First-principles data

tetragonal Ta₂VMo₃ (P4/mmm, tetragonal) by r²SCAN => energy of formation -0.1 eV per atom
tetragonal LaRh₂Al₂ (I4/mmm, tetragonal) by r²SCAN => unscreened plasma energy of free electrons 3.57 eV, least unscreened plasma energy over polarisations 1.68 eV, lowest plasmon 13.50 eV, plasmonic quality −ε1/ε2 at 633 nm 0.20, sunlight absorbed by an opaque piece 39 %, daylight through a 10 nm film 27 %
BaMg7Zn5 (Imm2) by r²SCAN => elastic constant (C44) 34.0 GPa, elastic constant (C55) 28.7 GPa, elastic constant (C66) 24.0 GPa
orthorhombic Ti₆AuC₄ (Cmcm, orthorhombic) by r²SCAN => states at Fermi level with spin-orbit coupling 0.36 per eV per atom